DFT results

## monoclinic HfO2, osmium substituting for hafnium, charge -3, spin 1/2, about C1 symmetry, nucleus: Hf with 7 O at 2.05 to 2.21 Å, 3.52 Å from the atom with the most spin, mean of 2 alike
PBEsol on HSE06 geometries results
remark: this charge is never the stable one
Voronoi spin population of the atom: 0.005 electrons